First-principles data

With r²SCAN, we obtain for Fe3SnGe2 [P6/mmm] a mean Bader basin volume (Fe) of 11.9 Å³, a mean Bader basin volume (Sn) of 22.7 Å³ and a mean Bader basin volume (Ge) of 17.8 Å³. With r²SCAN+rVV10, we obtain for HgBrCl [P21/m] a mean Bader basin volume (Hg) of 22.5 Å³, a mean Bader basin volume (Br) of 34.9 Å³ and a mean Bader basin volume (Cl) of 31.0 Å³. With r²SCAN, we obtain for Sc5HfCo6 [Cmmm] a mean Bader basin volume (Sc) of 10.7 Å³, a mean Bader basin volume (Hf) of 14.5 Å³ and a mean Bader basin volume (Co) of 19.7 Å³. Calculations on CuZn2AlSe4 [I-42m] with r²SCAN yield a mean Bader basin volume (Cu) of 15.5 Å³, a mean Bader basin volume (Zn) of 14.5 Å³, a mean Bader basin volume (Al) of 6.4 Å³ and a mean Bader basin volume (Se) of 31.6 Å³. With r²SCAN, we obtain for ScCo2As2 [P4/nmm] a mean Bader basin volume (Sc) of 11.4 Å³, a mean Bader basin volume (Co) of 12.8 Å³ and a mean Bader basin volume (As) of 17.9 Å³. Calculations on C9H18O5 [P21] with r²SCAN+rVV10 yield a mean Bader basin volume (C) of 7.0 Å³, a mean Bader basin volume (H) of 5.0 Å³ and a mean Bader basin volume (O) of 14.7 Å³. Calculations on Ca3Sc2TaN6 [C2/m] with r²SCAN yield a mean Bader basin volume (Ca) of 11.4 Å³, a mean Bader basin volume (Sc) of 8.9 Å³, a mean Bader basin volume (Ta) of 10.2 Å³ and a mean Bader basin volume (N) of 14.9 Å³. With r²SCAN+rVV10, we obtain for ZnGaAlTe4 [I-4] a mean Bader basin volume (Zn) of 17.0 Å³, a mean Bader basin volume (Ga) of 18.0 Å³, a mean Bader basin volume (Al) of 8.5 Å³ and a mean Bader basin volume (Te) of 42.1 Å³. With r²SCAN, we obtain for MgIn5 [Cmmm] a mean Bader basin volume (Mg) of 8.9 Å³ and a mean Bader basin volume (In) of 28.2 Å³. With r²SCAN, we obtain for Mg14GaSi [P-6m2] a mean Bader basin volume (Mg) of 11.8 Å³, a mean Bader basin volume (Ga) of 44.5 Å³ and a mean Bader basin volume (Si) of 48.9 Å³. Calculations on RbBaCuCl4 [P21/m] with r²SCAN+rVV10 yield a mean Bader basin volume (Rb) of 28.1 Å³, a mean Bader basin volume (Ba) of 25.9 Å³, a mean Bader basin volume (Cu) of 14.2 Å³ and a mean Bader basin volume (Cl) of 31.6 Å³. Calculations on C14 PrMn2 [P63/mmc] with r²SCAN yield a mean Bader basin volume (Pr) of 23.3 Å³ and a mean Bader basin volume (Mn) of 21.0 Å³. With r²SCAN, we obtain for VCrGa [C2/m] a mean Bader basin volume (V) of 11.7 Å³, a mean Bader basin volume (Cr) of 13.2 Å³ and a mean Bader basin volume (Ga) of 15.3 Å³. With r²SCAN, we obtain for MgAg2Ga2 [R-3m] a mean Bader basin volume (Mg) of 6.4 Å³, a mean Bader basin volume (Ag) of 20.8 Å³ and a mean Bader basin volume (Ga) of 20.4 Å³. Calculations on Ti10O13 [C2/m] with r²SCAN+U yield a mean Bader basin volume (Ti) of 8.4 Å³ and a mean Bader basin volume (O) of 12.1 Å³. With r²SCAN, we obtain for Sr2Al6O11 [Pnnm] a mean Bader basin volume (Sr) of 17.4 Å³, a mean Bader basin volume (Al) of 3.4 Å³ and a mean Bader basin volume (O) of 15.5 Å³. With r²SCAN, we obtain for Na4ScRh3O8 [R-3m] a mean Bader basin volume (Na) of 7.5 Å³, a mean Bader basin volume (Sc) of 8.2 Å³, a mean Bader basin volume (Rh) of 12.3 Å³ and a mean Bader basin volume (O) of 12.4 Å³. With r²SCAN, we obtain for Na2Cr2US6 [C2/m] a mean Bader basin volume (Na) of 9.5 Å³, a mean Bader basin volume (Cr) of 10.0 Å³, a mean Bader basin volume (U) of 18.9 Å³ and a mean Bader basin volume (S) of 29.0 Å³. Calculations on C19H15FeNO3 [P-1] with r²SCAN+rVV10 yield a mean Bader basin volume (N) of 7.0 Å³, a mean Bader basin volume (H) of 6.1 Å³, a mean Bader basin volume (Fe) of 10.3 Å³, a mean Bader basin volume (C) of 10.3 Å³ and a mean Bader basin volume (O) of 16.9 Å³. With r²SCAN, we obtain for Sr2Mg4Zn3Ga [P-4m2] a mean Bader basin volume (Sr) of 21.9 Å³, a mean Bader basin volume (Mg) of 10.2 Å³, a mean Bader basin volume (Zn) of 40.7 Å³ and a mean Bader basin volume (Ga) of 37.0 Å³. Calculations on AgGe2BO6 [C2/c] with r²SCAN yield a mean Bader basin volume (Ag) of 22.0 Å³, a mean Bader basin volume (Ge) of 7.5 Å³, a mean Bader basin volume (B) of 1.2 Å³ and a mean Bader basin volume (O) of 14.6 Å³. Calculations on Ag2Ga2TeS3 [C2] with r²SCAN yield a mean Bader basin volume (Ag) of 22.4 Å³, a mean Bader basin volume (Ga) of 13.8 Å³, a mean Bader basin volume (Te) of 36.6 Å³ and a mean Bader basin volume (S) of 26.4 Å³. With r²SCAN+U, we obtain for Ba5Pu2O12 [P-1] a mean Bader basin volume (Ba) of 25.9 Å³, a mean Bader basin volume (Pu) of 13.0 Å³ and a mean Bader basin volume (O) of 16.6 Å³. With r²SCAN, we obtain for La6Ag3N [P21/c] a mean Bader basin volume (La) of 28.9 Å³, a mean Bader basin volume (Ag) of 35.0 Å³ and a mean Bader basin volume (N) of 15.5 Å³.